Computed values

| formula | system | functional | remark | net atomic charge on the attacked Si (Bader) [e] | q_Bader(leaving C) [e] | q_Bader(attacking H of the molecule) [e] | QTAIM charge of the transferred H atom [e] |
|---|---|---|---|---|---|---|---|
| a-SiCN:H (39 at.% H, Si36N22C28H54) | reaction Si-C + H2 → Si-H + H-C of one molecule with one Si-C bond, at one 1.89 Å bond picked for a low product, with the attacked Si bonded to 1 H, 1 N and 2 C, and the leaving C to 1 H and 3 Si at angles of 90°, 110° and 146° to the bond, with the molecule beside it, before it reacts | r²SCAN+rVV10 | the glass is a bond-switching model | 2.83 | -2.10 | 0.00 | -0.01 |